[RPBE on r2SCAN+rVV10 geometries] zero-bias (short-circuit) capacitor with W(110) contacts on both faces of a P42/nmc HfO₂(100) layer, 8 cation planes thick, clamped to the polar phase's lattice, pseudocubic indices, fourfold axis in the plane along the polar phase's long axis, bcc W strained to fit the film, abrupt single-domain model (remark: not checked against measurements): out-of-plane electric field in the film (magnitude) = 0.1 MV/cm